First-principles data

Rh(111) (clean surface), surface Rh atom (bonded to 9 Rh, and to C of the adsorbate; 0.2 Å above the adsorbate-free surface's top heavy atom; one of 2 alike) beside the adsorbed product of the step ZnEt* → Zn* + Et* (earlier: ZnEt2 dissociates at its bond to Et), surface coverage 1.01 nm⁻² by PBEsol ΔSCF on r2SCAN+rVV10 geometries (remark: its lab check passed, but had no case like this; the product may have lower forms) → Rh 3d5/2 binding energy (referenced to the Fermi level, calibrated to one measured line) 307.05 eV, ΔBE(Rh 3d5/2) vs. the substrate peak -0.17 eV